orthorhombic indium oxyiodide in Pmmn, orthorhombic, orbitals: I In O | r2SCAN+rVV10 | monolayer CBM O(p) fraction 1 %